Co [Fm-3m], Mn-C pair (Mn on Co's site and interstitial C), 108-site supercell, 3.06 Å apart, sharing 3 host neighbours, C beside 6 Co
functional: PBEsol on rescaled r2SCAN geometries
remark: not checked against measurements
binding energy (positive if they attract): 0.048 eV

dissociation of Si3H8* into SiH3SiH2* and SiH3* on the Si-terminated Mo3Si(110) slab precovered by CO at 3.0 per nm², 1.35 nm² cell
functional: r2SCAN+rVV10//rev-vdW-DF2
remark: the same calculation in rev-vdW-DF2 missed its lab check on clean surfaces' barriers
energy of the transition state relative to the gas-phase reactant: -1.81 eV
energy of the transition state less that on the clean surface, both relative to the gas: -0.02 eV

(CH3)2NNH2 adsorbed on Mo(110) with an O precoverage of 10.7 nm⁻², 1.12 nm² cell
functional: optB88-vdW//rev-vdW-DF2
remark: the same calculation in rev-vdW-DF2 missed its lab check on clean surfaces; the layer rearranges into a higher form than its reference, and a lower one may exist; the layer has a lower arrangement that the search missed
adsorption energy (negative if bound): -2.03 eV
change in adsorption energy from the clean surface (positive if weaker): -0.22 eV

am-Ga2O3, O atom (bonded to 3 Ga; 3.77 Å from the defect) at an O vacancy holding one H (charge -1; as H on metal; the missing O was bonded to 3 Ga; nearest metals Ga at 1.9 Å, Ga at 2.0 Å, Ga at 2.2 Å, Ga at 3.0 Å and Ga at 3.2 Å)
functional: LAK on r2SCAN geometries
remark: such values missed their lab check; a learned potential made the glass; metals trap two of the electrons
quadrupole coupling C_Q of ¹⁷O: 3.68 MHz

dimerized Si0.5Ge0.5(100) with OH at the Si end and H at the Ge end of each dimer, on alternating sides of the row, etch step (*Ge)(*GeH)(*Si)Si(OH) + HF(g) + H2O(g) → (*GeH)(*Si)SiF(OH) + *GeH + H2O(g) (HF breaking the Si-Ge back bond, with H2O as the proton's relay), at the Si that starts bonded to O at 1.66, Si at 2.36, Ge at 2.39 and Ge at 2.47 Å, whose 2.39 Å bond breaks, 1.22 nm² cell
functional: transition-state theory on rev-vdW-DF2//r2SCAN+rVV10
remark: r2SCAN+rVV10 missed its lab check on barriers; one random arrangement of the alloy
log10 of the rate constant of crossing the barrier in s⁻¹ (from the adsorbed state, 25 °C): -14.7
log10 of the rate constant of crossing the barrier in s⁻¹ (from the adsorbed state, 250 °C): -3.1
log10 of the rate constant of crossing the barrier in s⁻¹ (from the adsorbed state, 600 °C): 3.0

CuCl(110), reaction Cu* + Cl* + CH4(g) → Cu(CH3)* + HCl(g) at a top Cu atom (originally bonded to 3 Cl), 1.60 nm² cell
functional: r2SCAN+rVV10
remark: not checked against measurements; the whole slab distorted, so it may not be the real surface
reaction energy of the ligand's uptake: 1.80 eV

the reaction CH3CH(CH3)OH* → CH3CH(CH2)OH* + H* on Ru(0001) precovered with 1.3 PhEt per nm², 1.59 nm² cell, PhEt: ethylbenzene
functional: harmonic transition-state theory on r2SCAN+rVV10//rev-vdW-DF2
remark: the same calculation in rev-vdW-DF2 missed its lab check on clean surfaces' barriers; any barrier to entering the layer is left out; may be too fast, as any rise to the separated fragments isn't counted
log10 of the reaction probability per collision from the gas (300 °C, if the layer doesn't block it): -1.2

tetragonal PbTiO3(001) thin film (space group P4mm) with copper (001) top and bottom electrodes shorted together, 17 cation planes thick, ending in TiO2, fcc Cu strained to fit the film, abrupt single-domain model
functional: r2SCAN+rVV10
remark: not checked against measurements; the electrode is strained by up to 8.7%; carriers spilled into the film in r2SCAN+rVV10, so barriers and fields reflect a pinned band edge, not the interface
out-of-plane electric field in the film (negative if it opposes the polarization): -3.2 MV/cm

α-cristobalite SiO2(101) with 4.9 single silanols per nm², band of the C-H stretch of CH3 bonded to C (mixed with the antisymmetric C-H stretch of CH2 bonded to C and Zn; one mode per cell) at the reacting site after the step Hf-O-H* + ZnEt2 → Hf-O-ZnEt* + C2H6 (earlier: HfCl4 binds at O-H and loses Cl as HCl, then H2O replaces the grafted group's Cl with OH, releasing HCl (three times)), 1.6 nm² cell
functional: rev-vdW-DF2
remark: not checked against measurements; the product may have lower forms
infrared intensity (per cell, field normal to the surface): 0.0 km/mol

a shorted capacitor of tetragonal (P4mm) PbTiO3 (001) on SrO-ended SrRuO3(001) and under Al(001), 17 cation planes thick, ending in TiO2, cubic perovskite SrRuO3 and fcc Al strained to fit the film, abrupt single-domain model, polarized away from the top interface, planes counted from the interface that the polarization points away from
functional: r2SCAN+rVV10
remark: not checked against measurements; an electrode reconstructed
mean cation Bader charge in cation plane 13: 2.28 e
mean cation Bader charge in cation plane 14: 1.43 e
mean cation Bader charge in cation plane 15: 2.27 e
mean cation Bader charge in cation plane 16: 1.42 e
mean cation Bader charge in cation plane 17: 2.25 e

bilayer WS2 (0° twist, sliding from AbA BcB to AbA CaC), at +4% biaxial strain, sites lettered from the bottom, anions in capitals
functional: optB86b-vdW
remark: not checked against measurements
peak interlayer shear stress: 480 MPa

rutile tin dioxide [P4_2/mnm], Os substituting for Sn, in its lowest form at each charge
functional: HSE06 hybrid DFT
remark: the supercell may bias an open shell's anisotropy; not checked against measurements
transition level above the valence band top at a hydrostatic volume change of -1.5% (+2/+1): 0.933 eV
transition level above the valence band top at a hydrostatic volume change of +1.5% (+2/+1): 0.919 eV
transition level above the valence band top at -2% biaxial strain in the (001) plane (+2/+1): 1.074 eV
transition level above the valence band top at +2% biaxial strain in the (001) plane (+2/+1): 0.813 eV
transition level above the valence band top at -1% strain under uniaxial stress along [100] (+2/+1): 0.939 eV
transition level above the valence band top at +1% strain under uniaxial stress along [100] (+2/+1): 0.912 eV

surface reaction HfNI2(ads) + H(ads) → HfNI(ads) + HI(ads) on Hf/N-terminated HfN(100)
functional: rev-vdW-DF2
remark: this method missed its lab check; close to its periodic image, so may depend on the cell's size; freeing the products takes more than this barrier; the path's real top is probably higher; only an estimate, as no saddle converged; a reactant or product has no intact minimum
activation barrier from the separately adsorbed reactants: 3.03 eV

amorphous In-Ga oxide (In:Ga = 1:5), O atom (neighbours Ga at 1.86 Å (which has 5 O), Ga at 1.87 Å (4 O), Ga at 1.90 Å (5 O); 3.82 Å from the defect) at an O vacancy (charge 0; the missing O was bonded to 3 Ga; nearest metals Ga at 1.5 Å, Ga at 1.8 Å, Ga at 2.1 Å, Ga at 3.2 Å and Ga at 3.5 Å), 1 eV broadening, energy scale calibrated to ZnO's measured peak
functional: LAK with a full core hole on r2SCAN geometries
remark: such values missed their lab check; a learned potential made the glass
onset of the O K-edge absorption (where the cross-section reaches 0.25 Mb): 532.93 eV
centroid of the O K-edge absorption (over 528 to 548 eV): 538.82 eV
peak energy of the O K-edge absorption (1st of 4 peaks): 534.8 eV
peak energy of the O K-edge absorption (2nd of 4 peaks): 536.2 eV
peak energy of the O K-edge absorption (3rd of 4 peaks): 537.6 eV
peak energy of the O K-edge absorption (4th of 4 peaks): 540.1 eV

ZrCp(NMe2)3 adsorbed on W(110), with half a layer of O in threefold hollows (2×1), coverage 0.88 per nm², intact
functional: rev-vdW-DF2
remark: at best metastable, as a reacted form is lower in r2SCAN+rVV10
shortest bond from adsorbate Zr to surface O: 2.20 Å

monoclinic HfO2 [P21/c], S on O's site, charge -1, at a 3-fold site of O, C1 symmetry, atom: the defect's S, with 3 Hf and 5 O as neighbours
functional: HSE06 at r2SCAN's lattice
single-atom (Einstein) wavenumber (stiffest axis, with all other atoms held): 516 cm-1

amorphous Ga-Zn-O with Ga:Zn = 1:5, Zn atom (bonded to 4 O; 3.05 Å from the defect) at an O vacancy holding two H (charge +2; as one H on metal and a hydroxyl; the missing O was bonded to 1 Ga and 3 Zn; nearest metals Ga at 1.7 Å, Zn at 2.1 Å, Zn at 2.1 Å, Zn at 2.3 Å and Zn at 3.4 Å)
functional: LAK on r2SCAN geometries
remark: such values missed their lab check; a learned potential made the glass
quadrupole coupling C_Q of ⁶⁷Zn: 25.2 MHz

gaseous Mo(acac)3, name: tris(acetylacetonato)molybdenum
functional: r2SCAN-D4//ωB97X-D3(BJ)
remark: not checked against measurements; this method's vertical and adiabatic electronic energies are in an impossible order, so at least one is poor
vertical electron affinity: 0.81 eV
adiabatic electron affinity: 0.80 eV

cubic nickel [Fm-3m], in shear on (110) along [001], other stresses relaxed
functional: GGA-PBEsol
remark: this method missed its lab check; in PBEsol an instability sets in before the peak
ideal shear strength (first peak of the true stress): 31.0 GPa
ratio of the ideal strength to the shear modulus: 0.206

corundum (aluminum oxide), Cu interstitial neighboring N substituting for O, charge +2, spin 1, about C1 symmetry, nucleus: Cu with 5 O at 1.93 to 2.01 Å, 1 N at 1.94 Å and 2 Al at 2.26 to 2.28 Å, part of the defect and with the most spin
functional: HSE06 hybrid DFT
net spin on the atom (in its Voronoi cell): 0.903 electrons
net s spin on the atom (in its PAW sphere): -0.007 electrons
net p spin on the atom (in its PAW sphere): -0.004 electrons
net d spin on the atom (in its PAW sphere): 0.910 electrons

dmbd adsorbed on Al/Ru-terminated RuAl(110), dmbd: 2,3-dimethylbutadiene
functional: rev-vdW-DF2
shortest bond from adsorbate C to surface Ru: 2.23 Å
longest C-C bond length within the adsorbate: 1.52 Å

MoF6* + Si* → MoF5* + SiF* step on Mo/Si-terminated MoSi2(110) (tetragonal phase)
functional: r2SCAN+rVV10//rev-vdW-DF2
remark: this method puts whole depositions too far uphill
reaction energy (each species adsorbed separately): -1.74 eV

tetragonal Ru2Al3 [I4/mmm], Si substituting for Al, the lowest of the inequivalent sites
functional: r2SCAN meta-GGA
remark: not checked against measurements
solution energy (against bulk Si and bulk Al): -0.18 eV

amorphous In-Ga-O with In:Ga = 1:1, Ga atom (bonded to 6 O; 3.62 Å from the defect) at interstitial H (charge -1; as H on metal; nearest metals In at 1.8 Å, In at 2.1 Å, Ga at 2.7 Å, In at 3.2 Å and Ga at 3.4 Å)
functional: LAK on r2SCAN geometries
remark: such values missed their lab check; a learned potential made the glass; usually not the lowest form at this charge; includes a lasting rearrangement of the glass
quadrupole coupling C_Q of ⁷¹Ga: -13.2 MHz